Simulation summary

crystal & symmetry & theory & remark & net magnetic moment μ [μ_B/atom] \\
\hline
orthorhombic ReErHoB6 & Pbam, no. 55 & r2SCAN+rVV10 & 4f moments left out & 0.00 \\